Simulation summary

clean TiN(100) surface, surface N atom (bonded to 5 Ti, and to W of the adsorbate; level with the adsorbate-free surface's top heavy atom) beside intact adsorbed WOCl4, adsorbed at a surface density of 0.86 × 10¹⁴ per cm² by r2SCAN+rVV10 → minimum bond distance r_min(N–Ti) 2.05 Å, longest N–Ti bond 2.18 Å, N–W bond length to the adsorbate 2.14 Å